DFT results

According to MACE-MPA-0 (machine-learned potential), SnGeS4 (space group P-3m1, No. 164) (remark: doubtful: it includes the strain energy of another functional's geometry) has an energy of formation of -0.2 eV/atom.
According to SCAN, WMo3Te8 (space group P-6m2, No. 187) (remark: doubtful: it includes the strain energy of another functional's geometry) has an energy of formation of -0.2 eV/atom.
At the DFT (PBEsol) level, LaAl3C3 (space group P6_3/mmc, No. 194) shows an energy of formation of -0.2 eV/atom.
According to DFT (PBE), Ir4NiSi10 (space group I4/m, No. 87) has an energy of formation of -0.5 eV/atom.